Calculated properties

| Formula | Symmetry | System | Functional | Remark | Base-10 logarithm of the solid solubility of argon at 100 °C in atoms per matrix atom | Base-10 logarithm of the solid solubility of argon at 400 °C in atoms per matrix atom | Base-10 logarithm of the solid solubility of argon at 800 °C in atoms per matrix atom |
|---|---|---|---|---|---|---|---|
| WC | P-6m2 | interstitial Ar, Ar takes a site of C and pushes that atom out, under 1 bar of Ar, if no compound forms | RPBE on rescaled r2SCAN geometries | not checked against measurements; the small cell strains the interstitial, raising its energy | -231.5 | -131.4 | -84.9 |
| Mo3Al | Pm-3n, no. 223 | interstitial Ar (Ar_i), in equilibrium with argon at 1 bar, assuming no compound precipitates | PBEsol on rescaled r2SCAN geometries | not checked against measurements | -169.5 | -97.1 | -63.5 |
| RhSi | Pnma | interstitial Ar, Ar takes a site of Si and pushes that atom out, under 1 bar of Ar, if no compound forms | PBEsol on rescaled r2SCAN geometries | not checked against measurements; the small cell strains the interstitial, raising its energy | -129.5 | -75.0 | -49.7 |